Simulation summary

Task: estimate the PBEsol against the same mixture relaxed again result for LiPt₇ [Fm3̄m, #225] (compare: mixture).
Answer: energy in PBEsol above the mixture of its competing phases -35 meV per atom

Task: estimate the HSE06 hybrid DFT result for Tl₂Pt₂O₇ [Fd3̄m, #227].
Answer: calculated least direct gap 2.00 eV